Calculated properties

When Ge5C3 [P-43m, #215] is calculated with PBEsol (remark: without LO-TO splitting), the highest phonon wavenumber at q = 0 (without LO–TO splitting) is 599 cm-1.

When ordered Ba0.5Ca0.5NbO3 [P4/mmm, #123] (+0.75% uniaxial deformation along [100]) is calculated with PBEsol (remark: doubtful), the near-Fermi-level density of states (DOS, window half-width ≈ 0.2 eV) is 0.244 states/eV per atom.

We ran SevenNet-l3i5 (machine-learned potential) on Pb3ZrTi2O9 [P4mm, #99] (under biaxial strain of +2% in the (001) plane) (remark: doubtful: it relaxed to a cell whose proportions differ from the given one's by over 8%) and found that its average volume per atom is 14.1 Å3/atom.

When ZrTaTi6Si8 [Pmm2, #25] is calculated with PBEsol, the average volume per atom is 14.7 Å3/atom.

We ran MEAM (force field) on rock-salt TiN (under biaxial strain of +1.5% in the (110) plane) and found that its strain energy per atom is 7.881 meV per atom and its average in-plane normal stress (+ tensile, − compressive) is 8.593 GPa.

We ran PET-MAD-S 1.6 (machine-learned potential) on In4Te2SeS [I-4m2] and found that its ΔE_f is -0.47 eV per atom.

When HfSiC2 [P6_3mc, #186] is calculated with PBE, the electron effective mass m* is 0.52 mₑ.

When Fe2Co [Fmmm, #69] (under biaxial strain of -0.75% in the (010) plane) is calculated with LDA, the near-Fermi-level density of states (DOS, window half-width ≈ 0.2 eV) is 0.649 states/eV per atom, the ⟨v_F⟩ is 4.039 10⁵ m/s, the electron spin polarization in an energy window around E_F is -42.50 % and the highest spin moment of any atom is 2.544 Bohr magnetons.